Simulation summary

Q: What does r²SCAN give for an oxygen substitutional on nitrogen next to a zinc substitutional on gallium in wurtzite gallium(III) nitride (charge-state-specific ground-state geometry) (remark: not checked against measurements)?
A: The V_rel (q = 0) is 1.5 Å3, the formation energy sensitivity to equibiaxial tensile strain in the (001) plane for the defect with charge 0, ∂E_form/∂ε is -31 meV/%, the lowest slope of formation energy vs. tensile strain among defect orientations, uniaxial stress along [100], charge 0 is -12 meV/% and the dE_f/dε for uniaxial stress ∥ [100] (ε > 0 in tension, q = 0, max. over orientations) is -9 meV/%.

Task: estimate the RPBE result for adsorbed H2Se on the clean (001) surface of C54-TiSi2 (coverage 0.64 per nm², reacted: split into SeH (on Si and Ti) and H (on Si and Ti), 1 Se-H bond opened) (remark: not checked against measurements; the thin slab distorts; the surface is metastable, as it has a lower form; other products may be lower).
Answer: E_ads for reactive adsorption from the gas phase (negative if exothermic) -1.35 eV

Task: estimate the harmonic transition-state theory on rev-vdW-DF2 result for the reaction Mo((CH3)3CN)2(N(CH3)2)2* + H* → Mo((CH3)3CN)2(N(CH3)2)* + HN(CH3)2* on Si-terminated tetragonal MoSi2(112) precovered with 4.8 H per nm² (surface cell area 1.65 nm²) (remark: this method missed its lab check on clean surfaces' barriers; the surface itself rearranges; may be too fast, as any rise to the separated fragments isn't counted).
Answer: log10(k_f/s⁻¹) at 200 °C, per site at unit coverages 3.9, log10(k_f/s⁻¹) at 300 °C, per site at unit coverages 5.7 and log10(k_f/s⁻¹) at 400 °C, per site at unit coverages 6.9

Task: estimate the r2SCAN ΔSCF on r2SCAN+rVV10 geometries result for an S atom (bonded to H and C, and to Hf of the surface; donating an H bond to O) of intact adsorbed MeSH on clean monoclinic HfO2(-111) slab (adsorption density 0.76 nm⁻²) (remark: its lab check passed, but had no case like this; at best metastable, as a reacted form is lower).
Answer: S 2p3/2 core-level binding energy (CLBE, from the surface's pre-adsorption vacuum level, aligned to one measured peak) 168.66 eV

Task: estimate the r2SCAN+rVV10 result for a freestanding Hf0.5Zr0.5O2 membrane with (011) faces and 12 cation layers, derived from the polar oIII polymorph (Pca2_1) (polar axis along c, alternating Hf and Zr planes, 1 OH⁻ adsorbed on the positive surface and 1 H⁺ on the negative surface per 37 Å² cell) (remark: not checked against measurements; the bare film is only metastable).
Answer: formation energy per pair of surface charges from the clean film and H2O (negative when energetically favoured) -4.087 eV

Q: What does HISS give for a V_O–2F complex near the o-HfO2(100)/a-SiO2 interface (in orthorhombic HfO2, 0.7 Å from interface 1) (remark: one site in one model; includes a wider rearrangement of the stack; the same calculation in HSE06 missed its lab check)?
A: The thermodynamic transition level (+1/0) with respect to the valence band maximum of orthorhombic HfO2 is 2.47 eV and the thermodynamic transition level (0/-2) with respect to the valence band maximum of orthorhombic HfO2 is 6.74 eV.

Task: estimate the DFT-LDA result for zinc-blende Al0.75Sc0.25N with charge-compensating vacancies on 2.08% of the cation sublattice and 2.08% of the N sublattice (no applied stress, one SQS realization with cell contents Al35Sc12N47) (remark: not checked against measurements).
Answer: energy referenced to the wurtzite polymorph 122.2 meV per formula unit

Q: What does LC-ωPBE-D3(BJ)/SMD//B3LYP-D4 give for the attack of HF2⁻, accompanied by NH4⁺, that cleaves the Ga–O bond of Ga(OH)2(H2O)-OGa(OH)2(H2O) (a molecular model of Ga2O3) in water (route starting with metal binding of the new group, in 1 M pre-associated etchant with 3 extra explicit solvent waters) (remark: this method missed its lab check; includes the metal's uptake of water; the metal may hold too few waters; forms with a further bridge, which can be much lower, were left out)?
A: The first transition-state free energy referenced to the reactants at infinite separation (gallium–fluorine bond formation, 25 °C) is 7.8 kJ mol⁻¹, the G_rel of the 1st intermediate (intact bond, new metal-bound group other than H2O, T = 25 °C, referenced to separated reactants) is -24.4 kJ mol⁻¹ and the Gibbs free energy of TS2 (Ga–F bond formation with H transfer) relative to the separated reactants at 25 °C is -9.8 kJ mol⁻¹.